According to r2SCAN+rVV10, a single Ag adatom on bare anatase TiO2(101) has an adatom–O bond length (shortest) at the most stable site of 2.18 Å, an elevation above the unadsorbed surface's outermost atom at the energetically lowest site of 1.08 Å, a QTAIM (Bader) charge at the minimum-energy site of 0.70 e and an absolute Hirshfeld spin moment of the adatom at its most stable site of 0.00 μB.

At the r2SCAN+rVV10 level, a single Pt adatom on bare wurtzite ZnO(10-10) shows a shortest interatomic distance to O at the top of the lowest hopping barrier of 1.91 Å, a height above the topmost atom of the clean surface at the saddle point of the lowest-barrier hop of 0.98 Å, a Bader charge at the transition state for the most favourable hop of -0.10 e and an adatom spin moment magnitude (Hirshfeld) at the lowest-barrier hopping saddle point of 0.00 μB.

According to r2SCAN+rVV10, a lone Ir adatom on the dehydroxylated, siloxane-reconstructed α-quartz SiO2(0001) surface has a shortest interatomic distance to O at the top of the lowest hopping barrier of 1.99 Å, a height above the topmost atom of the clean surface at the saddle point of the lowest-barrier hop of 1.34 Å, a Bader charge at the transition state for the most favourable hop of -0.01 e and an adatom spin moment magnitude (Hirshfeld) at the lowest-barrier hopping saddle point of 0.96 μB.

According to r2SCAN+rVV10, a single Ta adatom on clean α-Al2O3(0001) has a shortest interatomic distance to O at the top of the lowest hopping barrier of 2.07 Å, a height above the topmost atom of the clean surface at the saddle point of the lowest-barrier hop of 1.66 Å, a Bader charge at the transition state for the most favourable hop of 0.40 e and an adatom spin moment magnitude (Hirshfeld) at the lowest-barrier hopping saddle point of 2.74 μB.

At the r2SCAN+rVV10 level, an isolated platinum atom adsorbed on pristine monoclinic ZrO2(-111) shows a shortest interatomic distance to O at the top of the lowest hopping barrier of 2.06 Å, a height above the topmost atom of the clean surface at the saddle point of the lowest-barrier hop of 0.86 Å, a Bader charge at the transition state for the most favourable hop of -0.01 e and an adatom spin moment magnitude (Hirshfeld) at the lowest-barrier hopping saddle point of 0.00 μB.